Simulation summary

With GGA-PBEsol, we obtain for orthorhombic Mo2C (001) (No. 58) (t_film = 10.5 Å) a DOS near E_F (about ±0.2 eV) of 0.754 states/eV per atom.

Calculations on tetragonal PtWNb6 (No. 139) with GGA-PBEsol yield a DOS near E_F (about ±0.2 eV) of 0.759 states/eV per atom, a polycrystalline shear modulus in the Voigt-Reuss-Hill approximation of 71.72 GPa, a modulus of elasticity (Hill average) of 193.7 GPa, a stiffness matrix element C11 of 320.7 GPa, a stiffness matrix element C12 of 170.2 GPa and a stiffness matrix element C13 of 159.8 GPa.

With DFT-LDA, we obtain for a (100) film of BaFeSi3 (about 8 Å thick (on the ordered crystal's own axes), with Cu for the outermost Fe) a DOS near E_F (about ±0.2 eV) of 0.504 states/eV per atom.

With r²SCAN, we obtain for hexagonal Al2Ti (10-10) (No. 194) (t_film = 8.8 Å) a DOS near E_F (about ±0.2 eV) of 0.624 states/eV per atom.

Calculations on Ru4Ni (Immm) with SOGGA yield a DOS near E_F (about ±0.2 eV) of 0.973 states/eV per atom.

With r2SCAN+SOC, we obtain for the (11-20) surface of Zr4RuAlC2 (P-6m2) (6.5 Å film) (remark: doubtful) a DOS near E_F (about ±0.2 eV) of 0.535 states/eV per atom.

Calculations on trigonal Pb2Ti6O (No. 164) with HSE yield a DOS near E_F (about ±0.2 eV) of 0.546 states/eV per atom.

With r2SCAN+rVV10, we obtain for cubic ZnCoRhTi (110) (No. 216) (t_film = 6.2 Å) a DOS near E_F (about ±0.2 eV) of 0.666 states/eV per atom.

Calculations on tetragonal AlW4Ta5 (110) (No. 123) (t_film = 9.2 Å) with HSE12s (remark: doubtful) yield a DOS near E_F (about ±0.2 eV) of 0.569 states/eV per atom.

With GGA-PBEsol, we obtain for tetragonal GaCu2La2 (No. 127) a DOS near E_F (about ±0.2 eV) of 0.732 states/eV per atom, a polycrystalline shear modulus in the Voigt-Reuss-Hill approximation of 20.39 GPa, a modulus of elasticity (Hill average) of 55.42 GPa, a stiffness matrix element C11 of 74.16 GPa, a stiffness matrix element C12 of 56.42 GPa and a stiffness matrix element C13 of 60.53 GPa.

With BEEF-vdW, we obtain for a (0001) slab of Zn2PdMg4 (thickness ≈ 7 Å, indices referred to the ordered cell, In substituted for the outermost Mg) (remark: doubtful) a DOS near E_F (about ±0.2 eV) of 0.405 states/eV per atom.

Calculations on monoclinic La5BaSb6 (010) (No. 12) (t_film = 13.9 Å) with HSEsol yield a DOS near E_F (about ±0.2 eV) of 0.295 states/eV per atom.

Calculations on tetragonal Al5PtCo4 (No. 123) with GGA-PBEsol yield a DOS near E_F (about ±0.2 eV) of 0.350 states/eV per atom, a polycrystalline shear modulus in the Voigt-Reuss-Hill approximation of 110.4 GPa, a modulus of elasticity (Hill average) of 279.0 GPa, a stiffness matrix element C11 of 350.0 GPa, a stiffness matrix element C12 of 94.80 GPa and a stiffness matrix element C13 of 150.9 GPa.

Calculations on a (110) slab of Ir2WTi3 (≈9-Å-thick layer, film plane {110} in the underlying cubic frame, outermost Ir exchanged for Ni) with GGA-PBEsol yield a DOS near E_F (about ±0.2 eV) of 1.008 states/eV per atom.

With HSE, we obtain for trigonal SnPd2Se3 (0001) (No. 164) (t_film = 15.0 Å) a DOS near E_F (about ±0.2 eV) of 0.426 states/eV per atom.

Calculations on Rh3Pt (P4/mmm) with r²SCAN yield a DOS near E_F (about ±0.2 eV) of 1.299 states/eV per atom and a mean Fermi velocity ⟨v_F⟩ of 4.205 10⁵ m/s.

With DFT-LDA, we obtain for the (11-20) surface of TiV2NiSi2 (R-3m) (7.4 Å film) a DOS near E_F (about ±0.2 eV) of 1.072 states/eV per atom.

With GGA-PBEsol, we obtain for a (001) slab of Pd4PtRh (~13 Å thick, indexed on the ordered crystal's axes) a DOS near E_F (about ±0.2 eV) of 2.187 states/eV per atom.

With DFT-LDA, we obtain for monoclinic Ga2AgPd8 (110) (No. 12) (t_film = 11.4 Å) a DOS near E_F (about ±0.2 eV) of 0.508 states/eV per atom.

With HSE, we obtain for tetragonal InCrHf2 (110) (No. 123) (t_film = 11.5 Å) a DOS near E_F (about ±0.2 eV) of 0.405 states/eV per atom, a spin polarization around the Fermi energy of -12.07 % and a largest atomic spin magnetic moment of 3.382 μ_B.

Calculations on the (010) surface of WRh2 (Pnma) (6.5 Å film) with WC yield a DOS near E_F (about ±0.2 eV) of 1.050 states/eV per atom.

Calculations on hexagonal Al3CuNi2Y3 (No. 189) with vdW-DF3-opt2 yield a DOS near E_F (about ±0.2 eV) of 0.661 states/eV per atom.

With SCAN+rVV10, we obtain for tetragonal VHf2C3 (110) (No. 139) (t_film = 9.0 Å) a DOS near E_F (about ±0.2 eV) of 0.282 states/eV per atom.

With HSE03, we obtain for monoclinic WTa10 (001) (No. 12) (t_film = 18.5 Å) a DOS near E_F (about ±0.2 eV) of 1.052 states/eV per atom.

Calculations on the (100) surface of Fe3Al4 (I4/mmm) (7.4 Å film) with GGA-PBEsol yield a DOS near E_F (about ±0.2 eV) of 0.806 states/eV per atom, a spin polarization around the Fermi energy of -29.19 % and a largest atomic spin magnetic moment of 2.532 μ_B.

With MS-B86bl, we obtain for the (010) surface of Cu2SnTe3 (Imm2) (19.3 Å film) a DOS near E_F (about ±0.2 eV) of 0.098 states/eV per atom.

Calculations on a (001) slab of Al4MoTi (~12 Å thick ({001} of the parent tetragonal lattice)) with DFT-LDA yield a DOS near E_F (about ±0.2 eV) of 0.627 states/eV per atom and a largest atomic spin magnetic moment of 0.000 μ_B.

Calculations on SrCaAg (C2/m) with TM yield a DOS near E_F (about ±0.2 eV) of 0.764 states/eV per atom.

Calculations on an isolated sheet of monoclinic MoTiSe4 (No. 12) (layer count 2) with HSE03 yield a DOS near E_F (about ±0.2 eV) of 0.377 states/eV per atom.

With GGA-PBEsol, we obtain for monoclinic Sc6GeS5 (010) (No. 12) (t_film = 5.5 Å) a DOS near E_F (about ±0.2 eV) of 0.398 states/eV per atom.

Calculations on RhSb (Pnma) with r²SCAN yield a DOS near E_F (about ±0.2 eV) of 0.384 states/eV per atom.

Calculations on tetragonal Pd8Cr (No. 139) with r²SCAN (remark: not the ground state) yield a DOS near E_F (about ±0.2 eV) of 1.468 states/eV per atom, a spin polarization around the Fermi energy of 45.70 % and a largest atomic spin magnetic moment of 3.326 μ_B.